We ran HSE06 on the La–C complex (La_Zr–C_O) in baddeleyite (ZrO2) (ground-state configuration in each charge state) (remark: it may have changed its form; not checked against measurements) and found that its ΔE_form (-2% biaxial strain, (001) plane, q = +3, E_F at VBM) is 325 meV. We ran HSE06 on the Na–S complex (Na_i–S_O) in α-quartz SiO2 (ground-state configuration in each charge state) (remark: the supercell may bias an open shell's anisotropy; it may have changed its form; not checked against measurements) and found that its change in defect formation energy at -2% biaxial strain in the (001) plane for charge state 0 is 342 meV. When the O–Ge complex (O_i–Ge_Al) in α-Al2O3 in R-3c (ground-state configuration in each charge state) is calculated with HSE06 (remark: the pair may not be bound; it may have changed its form; not checked against measurements), the ΔE_form (-2% biaxial strain, (001) plane, q = +1, E_F at VBM) is 386 meV.